Computed values

Q: What does CCSD(T)//ωB97X-D3(BJ) give for Cl atom loss from gaseous YCl2Br to form YClBr (remark: not checked against measurements)?
A: The bond dissociation energy (BDE) at 0 K is 5.30 eV.

Q: What does PBE0-D3(BJ)//ωB97X-D3(BJ) give for the gas-phase dissociation SiCpCl → SiCp + Cl (remark: not checked against measurements)?
A: The bond dissociation energy (BDE) at 0 K is 4.46 eV.

Task: estimate the B2GP-PLYP-D3(BJ)//ωB97X-D3(BJ) result for F atom loss from gaseous SiF2(NH2)2 to form SiF(NH2)2 (remark: not checked against measurements).
Answer: bond dissociation energy (BDE) at 0 K 7.01 eV

Task: estimate the r2SCAN-D4//ωB97X-D3(BJ) result for the removal of OH from gaseous SnH2(OH) to leave SnH2 (remark: not checked against measurements).
Answer: bond dissociation energy (BDE) at 0 K 2.85 eV

Q: What does r2SCAN-D4//ωB97X-D3(BJ) give for H atom loss from gaseous WHCl3 to form WCl3 (remark: not checked against measurements)?
A: The bond dissociation energy (BDE) at 0 K is 2.87 eV.

Task: estimate the CCSD(T)//ωB97X-D3(BJ) result for the gas-phase dissociation SiH(NMe2)2 → Si(NMe2)2 + H (remark: not checked against measurements).
Answer: bond dissociation energy (BDE) at 0 K 1.82 eV

Task: estimate the PBE0-D3(BJ)//ωB97X-D3(BJ) result for the gas-phase dissociation ZrPhCl3 → ZrPhCl2 + Cl (remark: not checked against measurements).
Answer: bond dissociation energy (BDE) at 0 K 5.05 eV

Q: What does B2GP-PLYP-D3(BJ)//ωB97X-D3(BJ) give for the removal of NH2 from gaseous BCl2(NH2) to leave BCl2 (remark: not checked against measurements)?
A: The bond dissociation energy (BDE) at 0 K is 5.72 eV.

Task: estimate the ωB97M-V//ωB97X-D3(BJ) result for the gas-phase dissociation Ru(CO)3(NCMe) → Ru(CO)2(NCMe) + CO (NCMe: acetonitrile) (remark: not checked against measurements).
Answer: bond dissociation energy (BDE) at 0 K 1.54 eV

Q: What does PBE0-D3(BJ)//ωB97X-D3(BJ) give for Br atom loss from gaseous CBr2I to form CBrI (remark: not checked against measurements)?
A: The bond dissociation energy (BDE) at 0 K is 2.60 eV.

Q: What does ωB97M-V//ωB97X-D3(BJ) give for F atom loss from gaseous HfF4(CO) to form HfF3(CO) (remark: not checked against measurements)?
A: The bond dissociation energy (BDE) at 0 K is 6.63 eV.

Q: What does PBE0-D3(BJ)//ωB97X-D3(BJ) give for I atom loss from gaseous ZnI2 to form ZnI (remark: not checked against measurements)?
A: The bond dissociation energy (BDE) at 0 K is 3.17 eV.

Task: estimate the B2GP-PLYP-D3(BJ)//ωB97X-D3(BJ) result for H atom loss from gaseous GeH2Br to form GeHBr (remark: not checked against measurements).
Answer: bond dissociation energy (BDE) at 0 K 1.87 eV

Task: estimate the CCSD(T)//ωB97X-D3(BJ) result for the gas-phase dissociation SbOF3 → SbOF2 + F (remark: not checked against measurements).
Answer: bond dissociation energy (BDE) at 0 K 4.00 eV

Task: estimate the B2GP-PLYP-D3(BJ)//ωB97X-D3(BJ) result for the gas-phase dissociation RuBr2 → RuBr + Br (remark: not checked against measurements; includes a large, rough spin-orbit shift).
Answer: bond dissociation energy (BDE) at 0 K 3.30 eV

Q: What does ωB97M-V//ωB97X-D3(BJ) give for the removal of SiH3 from gaseous B(SiH3)3 to leave B(SiH3)2 (remark: not checked against measurements)?
A: The bond dissociation energy (BDE) at 0 K is 3.51 eV.